DFT results

| compound | case | functional | remark | result |
|---|---|---|---|---|
| O vacancy decorated with NH near the interface of amorphous Al2O3 on amorphous In3GaZn2O8 | 0.4 angstroms inside the In3GaZn2O8 (amorphous) from interface 1 | HSE06 | one site in one model; the glass itself may hold the carrier; the passivant doesn't stay bonded at the defect; includes a wider rearrangement of the stack; an unsure charge correction; this method missed its lab check | E(+6/+3) − E_V, with E_V of amorphous In3GaZn2O8 1.29 eV |
| chlorine interstitial near the heterointerface of an amorphous HfO2 film on amorphous In3GaZn2O8 | 0.3 Å deep in a-In3GaZn2O8 from interface 2, 1 O + 1 Zn bonded in charge state +1, 2 Hf + 1 Zn bonded in charge state -1 | TASK | one site in one model; a metastable level in HSE06; the glass itself may hold the carrier; includes a wider rearrangement of the stack; not converged with the cell's size; the same calculation in HSE06 missed its lab check | E(+1/0) − E_V, with E_V of amorphous In3GaZn2O8 0.81 eV |